compound; case; theory; remark; result
reaction Ru(C2H5)Cp(CO)2* → Ru(CH3CH)Cp(CO)2* + H* on Ru(10-15) precovered with 11.8 H per nm²; simulation cell of 1.69 nm² in the surface plane; RPBE//rev-vdW-DF2; the top lies below the separated reactants or products; TS energy vs. gas-phase reactant 0.62 eV
reaction Ir(C2H4)2(Cp)* → Ir(C2H4)2* + (Cp)* on Ir(211) precovered with 1.6 (Cp) per nm²; simulation cell of 1.82 nm² in the surface plane; r2SCAN+rVV10//rev-vdW-DF2; "the same calculation in rev-vdW-DF2 missed its lab check on clean surfaces' barriers; the barrier may be too high, as the path starts above the reactants' lowest state; the saddle has no imaginary mode on a rigid slab"; "TS energy vs. gas-phase reactant -3.34 eV; ETS(covered) − ETS(clean), both relative to the gas phase 2.28 eV"
CH3OH* → CH3O* + H* on Mo(321) precovered with 1.2 C6H6/nm²; simulation cell of 1.67 nm² in the surface plane; rev-vdW-DF2; "this method missed its lab check on clean surfaces' barriers; any barrier to entering the layer is left out"; TS energy vs. gas-phase reactant -0.66 eV
RuF5* → RuF4* + F* on Ru/Si-terminated RuSi(110) (CsCl-type) with 6.2 Cl per nm² already adsorbed; simulation cell of 0.97 nm² in the surface plane; optB88-vdW//rev-vdW-DF2; "the same calculation in rev-vdW-DF2 missed its lab check on clean surfaces' barriers; the saddle has no imaginary mode on a rigid slab; the surface itself rearranges; the search may have missed a lower arrangement of the layer"; "TS energy vs. gas-phase reactant -3.11 eV; ETS(covered) − ETS(clean), both relative to the gas phase 0.67 eV"